monoclinic hafnium oxide, Cu_i center, charge +1, atom: Hf with 7 O at 2.09 to 2.22 Å and 1 Cu at 2.67 Å, 2.7 Å from the defect by r2SCAN -> ground-state Bader charge of Hf 2.62 e, shift in the QTAIM atomic charge of Hf from its value in the defect-free crystal -0.04 e